First-principles data

cubic Ti₃Sb by PBE (remark: doubtful: the average over energy may be far from the value at the Fermi level itself, and can even change the other way) -> DOS near EF (about ±0.4 eV) 1.478 states/eV per atom
CoNiSi₄ [R3̄m, rhombohedral], neutral cobalt antisite on the silicon site (next to 4 Ni), 48 atoms/cell by PBE -> DOS near EF (about ±0.4 eV) 0.315 states/eV per atom, spin polarization near the Fermi level -12.29 %, net magnetic moment of the simulation cell (spin only) 1.766 Bohr magnetons, maximum site-projected spin moment 1.238 Bohr magnetons
ordered Zr₀.₅Ti₀.₅Si₂ [F222, orthorhombic], neutral carbon in an interstitial position, 36 atoms/cell by PBE -> DOS near EF (about ±0.4 eV) 0.319 states/eV per atom
Mg2AlIn [P2/m] by LDA -> DOS near EF (about ±0.4 eV) 0.407 states/eV per atom
SrRuO₃ [Imma, orthorhombic], calcium-on-strontium substitution, site fraction 1/6 by LDA -> DOS near EF (about ±0.4 eV) 0.701 states/eV per atom, spin polarization near the Fermi level -8.17 %, net magnetic moment of the simulation cell (spin only) 6.934 Bohr magnetons, maximum site-projected spin moment 0.810 Bohr magnetons
Fe2O3 [R-3c] by SCAN -> DOS near EF (about ±0.4 eV) 0.741 states/eV per atom, spin polarization near the Fermi level -14.73 %, maximum site-projected spin moment 3.326 Bohr magnetons [observed: Fe2O3 (α, corundum, R-3c): ordered moment = 5 μB (for Fe)]
HfMo₂ [Fd3̄m, cubic], zirconium-on-hafnium substitution, site fraction 1/8 by PBEsol -> DOS near EF (about ±0.4 eV) 0.576 states/eV per atom
ScNbB2 [Pmc21], neutral Sc vacancy, 32-atom cell by PBE -> DOS near EF (about ±0.4 eV) 0.546 states/eV per atom
Cu2Sb-type MnAlGe [P4/nmm] by PBEsol -> DOS near EF (about ±0.4 eV) 0.508 states/eV per atom, spin polarization near the Fermi level -36.83 %, maximum site-projected spin moment 1.783 Bohr magnetons [observed: ordered moment = 1.7 μB (Cu2Sb type, for Mn, M(I) site)]
ordered Hf₀.₂₅Ti₀.₇₅Si [Pm, monoclinic], germanium-on-silicon substitution (site 4 of 4), 12.5% Ge-doped by rev-vdW-DF2 -> DOS near EF (about ±0.4 eV) 0.400 states/eV per atom
VTaC₂ [P4/mmm, tetragonal] by PBE -> DOS near EF (about ±0.4 eV) 0.513 states/eV per atom, G_VRH 207.8 GPa, Young's modulus (Voigt–Reuss–Hill average) 509.0 GPa, C11 574.8 GPa, C12 214.9 GPa, C13 131.2 GPa
GaAl₅N₃As₃ [P3m1, trigonal] by r2SCAN+rVV10 -> DOS near EF (about ±0.4 eV) 0.062 states/eV per atom